Simulation summary

* GeBi₂Te₄ in No. 166, Sc atom occupying a Ge lattice site, on 1 of 4 sublattice sites: PET-OMat-S (machine-learned potential) (remark: doubtful: it includes the strain energy of another functional's geometry) energy of substitution -2.44 eV
* Ga₃Al₂N₃As₂ in No. 5: vdW-DF-cx (remark: doubtful: it includes the strain energy of another functional's geometry) heat of formation -0.59 eV atom⁻¹